## HfO2 (Pca21), F on O's site next to Sc on Hf's site, charge -1, spin 1/2, on the O site with 3 Hf at a mean 2.10 Å, about C1 symmetry, nucleus: Hf with 7 O at 2.06 to 2.25 Å, 3.44 Å from the atom with the most spin
r²SCAN on HSE06 geometries results
remark: hardly checked against measurements for such a metal; this charge is never the stable one; the electron may be partly the host's own; the orbital term is left out, and may be large; the isotropic part lacks core polarization
A_iso(¹⁷⁷Hf): -14.0 MHz
¹⁷⁷Hf anisotropic hyperfine parameter b (A∥ = a + 2b): 1.58 MHz